Calculated properties

## the gas-phase dissociation CF2I2⁻ → CFI2 + F⁻
ωB97M-V//ωB97X-D3(BJ) results
remark: not checked against measurements
dissociation energy D_0: 3.12 eV

## gas-phase dissociation NHEt⁺ (rearranged) → MeCH=NH⁺ + H, parent molecule: ethylaminyl radical
ωB97M-V//ωB97X-D3(BJ) results
remark: not checked against measurements
dissociation energy D_0: 5.21 eV